Computed values

zinc blende boron monophosphide (F-43m, cubic), uniaxially strained by -1% along [110] by CHGNet 0.3.0 (machine-learned potential) -> lowest optical-branch frequency at the BZ center (negative for an imaginary mode) 493.6 cm⁻¹
Ni$_{3}$Lu$_{2}$Si$_{5}$ (Ibam, orthorhombic) by r²SCAN -> V/N 14 Å^3/atom
Ge3Si3N8 (P-6), at 10 GPa by GGA-PBE -> a-axis length 7.758 Å, unit-cell parameter c 2.974 Å, mass per unit volume 4.438 g/cm3, mean nearest-neighbour distance 1.751 Å, d$_{min}$(Si–first shell) 1.721 Å, maximum distance from Si to its first-shell neighbors 1.740 Å
CaIn2C2 (P2/m) by r²SCAN -> ΔH$_{f}$ 0.7 eV atom⁻¹
Co$_{3}$Pd$_{2}$RuSi$_{3}$ (Amm2, orthorhombic) by WC -> magnetic moment per atom 0.2 μB per atom
beta-molybdenum digermanide (I4/mmm, tetragonal), pressure: 3 GPa by PET-OMAD-S (machine-learned potential) -> lowest optical-branch frequency at the BZ center (negative for an imaginary mode) 194.6 cm⁻¹
FeCoPdNi (Pmmm) by RPBE -> V/N 13 Å^3/atom
Co2NiSi6 (P-3m1), at 4 GPa by MACE-MPA-0 (machine-learned potential) -> V/N 13 Å^3/atom
SiGe3 (P-6m2) by GFN1-xTB (tight binding) -> lowest optical-branch frequency at the BZ center (negative for an imaginary mode) 44.49 cm⁻¹
InScYN$_{3}$ (I4mm, tetragonal) by GGA-PBE (remark: doubtful) -> electron effective mass m* 0.31 m_0
monoclinic hafnium dioxide (P2$_{1}$/c, monoclinic), (001) biaxial strain, ε = +1.2% by GGA-PBEsol -> electron effective mass m* 1.31 m_0
SnAg$_{2}$Au (P-6m2, hexagonal) by GGA-PBE (remark: doubtful: it includes the strain energy of another functional's geometry) -> ΔH$_{f}$ 0.2 eV atom⁻¹
PbSnCa$_{2}$O$_{6}$ (Fm-3m, cubic) by WC -> calculated E$_{g}$ 0.2 eV
MgZnSe2 (Cmmm) by SevenNet-l3i5 (machine-learned potential) -> ΔH$_{f}$ -0.9 eV atom⁻¹
In$_{2}$RhLi (Fm-3m, cubic) by GGA-PBE -> density of states N(E) averaged over approximately E$_{F}$ ± 0.2 eV 0.383 states/eV per atom, mean Fermi speed 8.790 10⁵ m/s, direction-averaged ω$_{p}$ 6.822 eV, directionally averaged resistivity–mean free path product 9.606 10⁻¹⁶ Ω m²
rock salt zinc(II) oxide (Fm-3m, cubic), NaCl-type starting structure by GGA-PBE -> mass per unit volume 6.658 g/cm3, mean nearest-neighbour distance 2.165 Å, a-axis length 4.330 Å, closest interatomic contact involving zinc 2.165 Å [measured: density 6.91 g/cm³ (rock salt), a = 4.28 Å (rock-salt (NaCl), metastable, retained after pressure release, energy-dispersive X-ray diffraction)]
ordered Sn$_{0.5}$Si$_{0.5}$O$_{2}$ (C2, monoclinic) by GGA-PBE -> ΔH$_{f}$ -1.8 eV atom⁻¹
Fe9PtPd2 (Cmmm) by GGA-PBEsol -> a-axis length 5.169 Å, cell parameter along the b axis 15.53 Å, unit-cell parameter c 3.691 Å, mass per unit volume 10.20 g/cm3, mean nearest-neighbour distance 2.579 Å, d$_{min}$(Pt–first shell) 2.584 Å
AlGaLi$_{2}$O$_{4}$ (C2/m, monoclinic), (010) biaxial strain, ε = +3% by PET-OMAD-S+D3(BJ) (machine-learned potential) -> ΔE vs. the undeformed cell 14.11 meV/atom, average in-plane stress (tensile positive) 8.774 GPa
Pd$_{6}$GeSi$_{2}$ (P-6, hexagonal), pressure: 3 GPa by GGA-PBEsol -> ΔV/V$_{0}$ -1.504 %
cubic cesium lead tribromide, uniaxially strained by -1% along [110] by CHGNet 0.3.0 (machine-learned potential) -> lowest optical-branch frequency at the BZ center (negative for an imaginary mode) -25.80 cm⁻¹
Ti$_{2}$ZrNbSi$_{4}$ (Pmmm, orthorhombic) by DFT-LDA -> density of states N(E) averaged over approximately E$_{F}$ ± 0.2 eV 0.548 states/eV per atom
SnSi5C6 (R3), -1.6% biaxial strain in the (0001) plane by PBE+D3(BJ) -> m$_{h}$* (harmonic average over directions) 0.652 m_0
trimanganese silicide (Pm-3m, cubic), in the unit cell of Ni$_{3}$Si by PET-OMat-S (machine-learned potential) -> bulk modulus B 295 GPa
La2PdCuSb4 (P-4m2) by PET-MAD-S 1.6 (machine-learned potential) -> Voigt–Reuss–Hill shear modulus 20.76 GPa, polycrystalline Young's modulus (Hill) 56.19 GPa, elastic stiffness coefficient c$_{11}$ 104.3 GPa, elastic stiffness coefficient c$_{12}$ 40.90 GPa, elastic stiffness coefficient c$_{13}$ 49.59 GPa, elastic stiffness coefficient c$_{33}$ 86.07 GPa
ordered In$_{1.5}$Al$_{0.5}$O$_{3}$ (R3, rhombohedral) by GGA-PBEsol -> Voigt–Reuss–Hill shear modulus 77.14 GPa, polycrystalline Young's modulus (Hill) 202.2 GPa, elastic stiffness coefficient c$_{11}$ 319.5 GPa, elastic stiffness coefficient c$_{12}$ 155.3 GPa, elastic stiffness coefficient c$_{13}$ 111.1 GPa
rock salt titanium mononitride, (110) biaxial strain, ε = +0.75% by RPBE -> density of states N(E) averaged over approximately E$_{F}$ ± 0.2 eV 0.432 states/eV per atom, mean Fermi speed 6.912 10⁵ m/s
ordered WS$_{0.5}$Se$_{1.5}$ (P3m1, trigonal) by GFN1-xTB (tight binding) -> V/N 18 Å^3/atom
MgKHBr$_{2}$ (Pmmm, orthorhombic) by DFT-LDA -> V/N 22 Å^3/atom
MoVS$_{2}$Se$_{2}$ (P-6m2, hexagonal), (0001) biaxial strain, ε = +2.4% by PBE+D3(BJ) -> magnetic moment per atom 0.2 μB per atom
Ni$_{2}$CoMn (Pmmm, orthorhombic), (001) biaxial strain, ε = -0.8% by SevenNet-0 (machine-learned potential) (remark: not the ground state) -> V/N 11 Å^3/atom
gallium(II) telluride (R3m, rhombohedral) by PBE+D3(BJ) -> mass per unit volume 5.500 g/cm3, mean nearest-neighbour distance 2.563 Å, a-axis length 4.079 Å, unit-cell parameter c 24.80 Å, mean bond length between the Te site and its 3 nearest neighbours 2.680 Å [measured: GaTe (monoclinic, C2/m): density 5.44 g/cm³]